Task: estimate the GGA-PBEsol result for monoclinic MnFeCo2Si2 (manganese iron cobalt silicide) in P21/c (m/n superlattice, m = 2, n = 2).
Answer: mean nearest-neighbour (NN) distance of manganese for a coordination number of 15 2.690 Å and mean nearest-neighbour (NN) distance of iron for a coordination number of 15 2.679 Å